Computed values

N vacancy with added H near the interface of SiO2 on the polar faces of GaN, 1.3 Å into the GaN from interface 1, the Ga face, (0001), of GaN against SiO2 by HSE06 (remark: one site in one model; the defect moves or rebonds away from this site; includes a wider rearrangement of the stack; an unsure charge correction; its depth differs with its charge; not checked against measurements) → binding energy (positive if bound) relative to interstitial H 4.8 Å into the GaN (Fermi level at mid-gap of GaN) 0.57 eV